Task: estimate the r2SCAN meta-GGA result for ScNi4Sn6 (I-42m, #121).
Answer: energy of formation -0.19 eV/atom

Q: What does r2SCAN shifted to the HSE06 gap give for KFe2S2 (I4/mmm, #139)?
A: The refractive index at 589 nm (across c) is 1.94 and the refractive index at 589 nm (along c) is 2.65.

Task: estimate the r2SCAN meta-GGA result for Sr3Pd4As4 (Pmmm, #47).
Answer: unscreened plasma energy of free electrons 3.30 eV, least unscreened plasma energy over polarisations 2.69 eV, lowest plasmon 13.73 eV, sunlight absorbed by an opaque piece 55 %, daylight through a 10 nm film 44 % and width of hyperbolic range 0.00 eV

Q: What does r2SCAN meta-GGA give for UFe8Al4 (I4/mmm, #139)?
A: The electrons per atom (filled shells, Al 3p) is 2.4 and the band centre from the Fermi level (filled shells, Al 3p) is -3.65 eV.

Task: estimate the r2SCAN+rVV10 shifted to the HSE06 gap result for Pa3TeBr7 (P3m1).
Answer: refractive index at 589 nm (across c) 1.61 and refractive index at 589 nm (along c) 2.05

Q: What does r2SCAN+rVV10 give for NaLaI4 (P2/m)?
A: The volume is 41.9 Å³/atom.

Task: estimate the HSE06 hybrid DFT result for praseodymium(III) formate (Pr(HCO2)3) (R3m, #160) (remark: 4f levels left out).
Answer: calculated band gap 6.08 eV

Task: estimate the r2SCAN meta-GGA result for RhAgZn4 (C2/m, #12).
Answer: interband ε2 (0.5 eV) 50, interband ε2 (0.75 eV) 44, interband ε2 (1 eV) 31, interband ε2 (1.25 eV) 21, interband ε2 (1.5 eV) 17 and interband ε2 (2 eV) 13

Task: estimate the r2SCAN meta-GGA result for BaAu2InSn (I-4m2, #119).
Answer: shear modulus 23.2 GPa, Young's modulus 62.0 GPa, Poisson ratio 0.34, density 9.67 g/cm³, hydrostatic bulk modulus 63.1 GPa and universal anisotropy index 0.89

Task: estimate the r2SCAN meta-GGA result for Ti2Nb5 (I4/mmm, #139).
Answer: density 7.44 g/cm³

Task: estimate the HSE06 hybrid DFT result for CaAgO2 (Pmma).
Answer: calculated band gap 0.00 eV

Q: What does HSE06 hybrid DFT give for lithium hexafluorogermanate (Li2GeF6) (P321, #150)?
A: The calculated band gap is 9.10 eV.

Q: What does r2SCAN meta-GGA give for Pd4Cu3In (I4/mmm, #139)?
A: The states at the Fermi level is 0.26 per eV per atom.

Task: estimate the r2SCAN meta-GGA result for TiW2 (Fmmm, #69).
Answer: absorption of a small sphere in water (400 to 700 nm) 12 μm²/μm³ and absorption of a small sphere in water (700 to 1350 nm) 5.0 μm²/μm³

Task: estimate the r2SCAN meta-GGA result for CrMnCo2 (P4/mmm, #123).
Answer: nearest neighbours (Cr–Co) 2.46 Å and nearest neighbours (Mn–Co) 2.46 Å

Q: What does r2SCAN+rVV10 shifted to the HSE06 gap give for Na3SmDy2Se6 (C2/m, #12)?
A: The refractive index at long wavelengths is 2.38, the electronic permittivity is 5.65, the refractive index at 589 nm is 2.54, the birefringence at long wavelengths is 0.135, the birefringence at 589 nm is 0.185 and the Abbe number is 11.

Task: estimate the r2SCAN meta-GGA result for Y2Rh2Sn (Immm, #71).
Answer: energy of formation -0.90 eV/atom

Q: What does r2SCAN shifted to the HSE06 gap give for Fr2LiAl3F12 (R-3m, #166)?
A: The refractive index at long wavelengths is 1.47, the electronic permittivity is 2.17, the refractive index at 589 nm is 1.48, the birefringence at long wavelengths is 0.001, the birefringence at 589 nm is 0.001 and the Abbe number is 110.

Task: estimate the r2SCAN meta-GGA result for ScIrCuSn (F-43m, #216).
Answer: permittivity at 633 nm (ε1) 2.8 and permittivity at 633 nm (ε2) 14

Task: estimate the r2SCAN shifted to the HSE06 gap result for Ba7Ge(BO3)6 (R-3, #148).
Answer: onset of direct absorption at 1 per μm 6.37 eV, calculated onset above band gap 0.59 eV, onset of direct absorption at 10 per μm 7.10 eV, direct absorption at 589 nm 0.00 per μm and efficiency of an ideal solar cell 0.5 μm thick by direct absorption 0.0 %

Task: estimate the r2SCAN meta-GGA result for K4Bi2O5 (P-1).
Answer: elastic constant (C11) 40.7 GPa, elastic constant (C12) 18.8 GPa, elastic constant (C13) 20.1 GPa, elastic constant (C22) 66.1 GPa, elastic constant (C23) 23.3 GPa and elastic constant (C33) 61.1 GPa

Task: estimate the r2SCAN+rVV10 result for Cs2PtCl4F2 (I4/mmm).
Answer: mean electron mass 0.89 m_e

Q: What does r2SCAN meta-GGA give for CoGa3 (P42/mnm)?
A: The colour CIELAB (L*) is 75, the colour CIELAB (a*) is 0.00, the colour CIELAB (b*) is -3 and the colour CIELAB (C*) is 3.

Task: estimate the r2SCAN meta-GGA result for V12Rh3Si (Pmmm, #47).
Answer: field gradient Vzz (Si) -0.58 ×10²¹ V/m² and field gradient's asymmetry (Si) 0.69

Q: What does r2SCAN meta-GGA give for Y3Co3Cu (Cmcm, #63)?
A: The electrons per atom (filled shells, Y 4d) is 2.2, the band centre from the Fermi level (filled shells, Y 4d) is -2.04 eV, the electrons per atom (filled shells, Co 3d) is 7.9, the band centre from the Fermi level (filled shells, Co 3d) is -2.11 eV, the electrons per atom (filled shells, Cu 3d) is 9.7 and the band centre from the Fermi level (filled shells, Cu 3d) is -3.21 eV.

Q: What does r2SCAN meta-GGA give for MnRuSn4 (I4/mcm, #140)?
A: The volume is 20.8 Å³/atom.

Q: What does r2SCAN meta-GGA give for Y3Mg3IrPt2 (P-62m, #189)?
A: The resistivity times mean free path along worst axis is 36.4 ×10⁻¹⁶ Ω m².

Q: What does r2SCAN+U+rVV10 give for Cs3KV2Br9 (C2/m)?
A: The electron mass (at 17° from [101]) is 13 m_e.

Task: estimate the r2SCAN meta-GGA result for PdRhTe (Pnma).
Answer: width of hyperbolic range 0.00 eV and mean interband ε2 from 800 to 2500 nm 35

Task: estimate the r2SCAN+rVV10 result for SrLa2InN (P4/mmm, #123).
Answer: unscreened plasma energy of free electrons 1.99 eV, lowest plasmon 10.65 eV, sunlight absorbed by an opaque piece 54 %, daylight through a 10 nm film 31 %, width of hyperbolic range 0.00 eV and mean interband ε2 from 800 to 2500 nm 17

Q: What does r2SCAN meta-GGA give for the 193Ir Mössbauer spectrum of Ca3IrAg2 (Cmmm)?
A: The isomer shift against Ir metal (Ir) is 1.67 mm/s.

Task: estimate the r2SCAN+rVV10 result for Sb2TeBr (R-3m, #166).
Answer: distance to the next valence band 0.36 eV